Calculated properties

According to r²SCAN, HfZr$_{4}$O (#15) has a reflectance (λ = 450 nm) of 56 %, a reflectance (λ = 550 nm) of 56 %, a reflectance (λ = 633 nm) of 56 % and a reflectance (λ = 650 nm) of 56 %.
According to r²SCAN, La$_{2}$Ni$_{4}$PtSb$_{3}$ (#115) has a reflectance (λ = 450 nm) of 39 %, a reflectance (λ = 550 nm) of 45 %, a reflectance (λ = 633 nm) of 49 % and a reflectance (λ = 650 nm) of 50 %.
According to r²SCAN, LaAlGe (#187) has a reflectance (λ = 450 nm) of 41 %, a reflectance (λ = 550 nm) of 42 %, a reflectance (λ = 633 nm) of 50 % and a reflectance (λ = 650 nm) of 52 %.
At the r²SCAN level, PdZn$_{3}$ (#139) shows a reflectance (λ = 450 nm) of 55 %, a reflectance (λ = 550 nm) of 59 %, a reflectance (λ = 633 nm) of 62 % and a reflectance (λ = 650 nm) of 64 %.